DFT results

| Formula | Symmetry | Theory | Volume [A^3/atom] |
|---|---|---|---|
| Rh2CuGe | Fm-3m | LDA | 12.6 |